Simulation summary

formula, space group, functional, logarithmic volume derivative of the magnetic moment, bulk modulus (K) [GPa]
InRh5S8, F-43m, DFT (r2SCAN), 0.14, 115
Hf4FeCu, P4/mmm, DFT (r2SCAN), 2.99, 126
Ni4PtZn, Cmmm, DFT (r2SCAN), 1.33, 202
cubic BiNi6Y12, Im-3, DFT (r2SCAN), 7.26, 58.2
rhombohedral BiC3Ti4, R-3m, DFT (r2SCAN), 4.43, 152
La2Rh4SbAs3, P-4m2, DFT (r2SCAN), 3.23, 134
Sc6Pd7Al16, Fm-3m, DFT (r2SCAN), -0.29, 123
cubic Ba2NiO6Sb, Fm-3m, r²SCAN+U, 2.58, 105